{"compound": "SrCaS₂", "space_group": "R3̄m, No. 166", "method": "RPA@r2SCAN", "E_f [eV/atom]": -2.5}
{"compound": "Fe8Co2InSn", "space_group": "I4/mmm", "method": "GGA-PBEsol", "E_f [eV/atom]": 0.1}
{"compound": "Y3LiNiCuAl3", "space_group": "P-6", "method": "r²SCAN", "E_f [eV/atom]": -0.4}
{"compound": "In₂Al₂PAs₃", "space_group": "R3m, No. 160", "method": "GAM", "E_f [eV/atom]": 0.1}
{"compound": "SrCu₂GeS₂Se₂", "space_group": "C2, No. 5", "method": "PET-OMat-S (machine-learned potential)", "E_f [eV/atom]": -0.7}
{"compound": "GaAlPSb", "space_group": "Pmc2₁, No. 26", "method": "DFT-LDA", "E_f [eV/atom]": -0.3}
{"compound": "Mg₂CdZnSe₂S₂", "space_group": "Amm2, No. 38", "method": "r2SCAN+D3(BJ)-ATM", "remark": "doubtful: it includes the strain energy of another functional's geometry", "E_f [eV/atom]": -1.2}
{"compound": "NaSrInF6", "space_group": "P312", "method": "HSE", "E_f [eV/atom]": -3.2}